First-principles data

Formula  Space group  Functional  Remark  Highest-frequency Γ mode without LO–TO splitting [cm-1]
ordered Si0.5Ge0.25Sn0.25  Pmm2, no. 25  r²SCAN  without LO-TO splitting  451